Task: estimate the PBE0-D3(BJ)//ωB97X-D3(BJ) result for the gas-phase electron-impact dissociative ionization TaF3Cl2 + e⁻ → Cl⁺ + TaF3Cl + 2e⁻ (remark: not checked against measurements).
Answer: 0 K thermochemical limit for the reaction 17.12 eV

Q: What does CCSD(T)//ωB97X-D3(BJ) give for MoClBr⁻ formation by electron attachment to gas-phase MoClBr2 with loss of a neutral bromine atom (remark: not checked against measurements)?
A: The 0 K thermochemical limit for the reaction is 0.73 eV.

Task: estimate the PBE0-D3(BJ)//ωB97X-D3(BJ) result for MoHF3⁻ formation by electron attachment to gas-phase MoHF4 with loss of a neutral fluorine atom (remark: not checked against measurements).
Answer: 0 K thermochemical limit for the reaction 2.34 eV

Q: What does ωB97M-V//ωB97X-D3(BJ) give for the gas-phase dissociative ionization e⁻ + ZnEt2(OH2) → ZnEt2 + H2O⁺ + 2 e⁻ (remark: not checked against measurements)?
A: The 0 K thermochemical limit for the reaction is 12.71 eV.

Task: estimate the CCSD(T)//ωB97X-D3(BJ) result for the gas-phase dissociative ionization e⁻ + SiCpH3 → SiCpH2⁺ + H + 2 e⁻ (remark: not checked against measurements).
Answer: 0 K thermochemical limit for the reaction 10.06 eV

Q: What does CCSD(T)//ωB97X-D3(BJ) give for the gas-phase dissociative electron attachment e⁻ + GaCl(OiPr) → GaCl + OiPr⁻ (remark: not checked against measurements)?
A: The 0 K thermochemical limit for the reaction is -0.21 eV.

Task: estimate the CCSD(T)//ωB97X-D3(BJ) result for the EI fragmentation Al(CF3)2 + e⁻ → [CF3]⁺ + Al(CF3) + 2e⁻ (gas phase) (remark: not checked against measurements).
Answer: 0 K thermochemical limit for the reaction 10.60 eV

Q: What does PBE0-D3(BJ)//ωB97X-D3(BJ) give for the gas-phase dissociative ionization e⁻ + RuCpCl → RuCp⁺ + Cl + 2 e⁻ (remark: not checked against measurements)?
A: The 0 K thermochemical limit for the reaction is 10.62 eV.